Calculated properties

gold in Fm-3m, cubic, Fe diffusing by the vacancy mechanism, substituting for Au, as a complex with a vacant Au site by r²SCAN => QTAIM charge of Fe in the ground-state configuration 0.91 e, μ(Fe) in the lowest-energy state 3.27 Bohr magnetons, defect-induced volume change upon relaxation, lowest-energy state -10.3 Å^3, shortest Fe-Au distance in the lowest-energy state 2.82 Å
wurtzite beryllia, Ru diffusing interstitially, path: the lowest for long-range travel within one plane, charge +1 by GGA-PBEsol (remark: a rival form or path lies close; not checked against measurements) => activation volume for migration (positive when the barrier increases with pressure) -1.0 Å^3
Sn_Si substitutional defect at the (011) twin boundary of MnP-type NiSi, boundary loaded with 1.51 solute atoms per nm² by r²SCAN + Landauer transport (remark: this method missed its lab check on pure metals' clean boundaries; may not be converged) => excess specific resistance relative to the clean boundary 0.090 fΩ m², areal resistance 1.92 fΩ m², mean electron reflection probability 52.0 %, specific Landauer conductance (per unit area) 0.2702 ×10¹⁵ S/m²
amorphous In-Zn oxide (In:Zn = 1:2), Zn atom (bonded to 4 O; 2.63 Å from the defect) at an O vacancy holding two H (charge +2; as one H on metal and a hydroxyl; the missing O was bonded to 1 In and 3 Zn; nearest metals Zn at 1.9 Å, Zn at 2.0 Å, In at 2.2 Å, Zn at 2.2 Å and Zn at 2.8 Å) by r²SCAN (remark: not checked against measurements; a learned potential made the glass; without the cell's charged background, about 0.2 eV higher per unit of positive charge; with the core hole its sign may differ) => Zn 1s binding energy shift in the initial-state approximation, relative to the Zn mean in the pristine film 0.01 eV, Zn 1s binding energy shift in the initial-state approximation, relative to the same atom without the defect 0.01 eV
gas-phase reaction Ir[MeC(NMe)2](CO)<sub>2</sub> + Cl → Ir(CH<sub>3</sub>NC(CH<sub>2</sub>)NCH<sub>3</sub>)(CO)<sub>2</sub> + HCl, Me-amd: N,N'-dimethylacetamidinate by ωB97X-D3(BJ) => entropy of activation at 298 K with respect to the free reactants (doublet channel, 1 bar standard state) -134.0 J/(mol K), zero-point energy correction to the activation enthalpy from separated reactants (doublet pathway) -16.2 kJ/mol
hydroxylated α-Al<sub>2</sub>O<sub>3</sub>(0001) (15.3 bridging OH nm⁻²), reaction O-H* + ZnMe2 → O-ZnMe* + CH4 (first ligand exchange), A<sub>cell</sub> = 1.37 nm² by transition-state theory on RPBE//r²SCAN+rVV10 (remark: r2SCAN+rVV10 missed its lab check on barriers) => decadic logarithm of the rate of passage over the barrier (s⁻¹ per empty site) starting from gas at 1 Torr and 100 °C -13.9, decadic logarithm of the rate of passage over the barrier (s⁻¹ per empty site) starting from gas at 1 Torr and 200 °C -10.7, decadic logarithm of the rate of passage over the barrier (s⁻¹ per empty site) starting from gas at 1 Torr and 300 °C -8.5, decadic logarithm of the rate of passage over the barrier (s⁻¹ per empty site) starting from gas at 1 Torr and 400 °C -7.0
A-type lanthanum(III) oxide, Ge<sub>La</sub>-Ge<sub>La</sub> pair, lowest formation energy configuration for each q by r²SCAN (remark: the pair may not be bound; not checked against measurements) => lowest of the three principal elastic dipole components, charge +2, Fermi level pinned to the VBM (positive = lattice dilation) -27.1 eV, elastic dipole P<sub>mid</sub> (intermediate eigenvalue, positive for outward expansion of the crystal), charge +2, E<sub>F</sub> = VBM -5.8 eV, most positive principal value of the elastic dipole tensor for charge state +2, Fermi level pinned at the VBM (positive for an expansive defect) 6.5 eV
As vacancy in the interfacial region between HfO<sub>2</sub> and the Ga-terminated GaAs(001) substrate, 1.8 Å into the GaAs from interface 1, the upper cation-terminated (001) face of GaAs against HfO2, at a site bonded to 4 Ga, Fermi level at the VBM of GaAs, against grey As by r²SCAN (remark: one site in one model; the defect moves or rebonds away from this site; not checked against measurements) => E<sub>f</sub> (q = -4) 7.24 eV
acetic acid adsorbed on GaN(10-10), with one NH2 on each top Ga and one H on each top N, coverage 1.01 per nm², reacted: split into C2H3O2 (unbound) and H (on N), 1 O-H bond opened by r²SCAN+rVV10 (remark: not checked against measurements; other products may be lower) => reactive adsorption energy relative to the gas-phase molecule (negative = exothermic) -1.27 eV
gas-phase dissociative ionization e⁻ + CoH(iPr-amd) → Co(iPr-amd)⁺ + H + 2 e⁻, iPr-amd: N,N'-diisopropylacetamidinato by B2GP-PLYP-D3(BJ)//ωB97X-D3(BJ) (remark: not checked against measurements) => reaction threshold energy from thermochemistry at 0 K 8.87 eV
TiF<sub>4</sub>* dissociation to TiF<sub>3</sub>* + F* on the (110) face of Al-terminated Al<sub>3</sub>Ti carrying 5.7 C<sub>2</sub>H<sub>5</sub> per nm², slab cell with a surface area of 1.4 nm² by rev-vdW-DF2 (remark: this method missed its lab check on clean surfaces' barriers; the surface itself rearranges; the layer rearranges into a higher form than its reference, and a lower one may exist; an adsorbed state may be short-lived; the barrier may be too high, as the path starts above the reactants' lowest state; the saddle has no imaginary mode on a rigid slab) => E<sub>a</sub> from the adsorbed reactant 0.69 eV
the reaction SiH3SiH2SiH2* → SiH3SiH2* + SiH2* on Mo/Si-terminated tetragonal MoSi2(110) by rev-vdW-DF2 (remark: this method missed its lab check; a bond is so stretched that an adsorbate may be little more than its pieces) => E<sub>a</sub> from the adsorbed reactant 0.45 eV